{"formula": "Hf2VC3 (110) surface", "sg": "#139", "case": "9.0 Å thick layer", "xc": "optB88-vdW", "remark": "doubtful: it includes the strain energy of another functional's geometry", "surface energy per unit area [J m⁻²]": 1.58}
{"formula": "BaPd3Ge", "sg": "Imma", "case": "As substituting for Ge, 1 in 6", "xc": "r2SCAN meta-GGA", "substitution energy [eV]": -0.36}
{"formula": "InGaAlAs3 (11-20) surface", "sg": "#156", "case": "4.1 Å thick layer", "xc": "DFT (PBEsol)", "IP [eV]": 5.35}
{"formula": "HfAlC2 (110) surface", "sg": "#123", "case": "9.0 Å thick layer", "xc": "PET-OMat-S (machine-learned potential)", "surface energy per unit area [J m⁻²]": 1.13}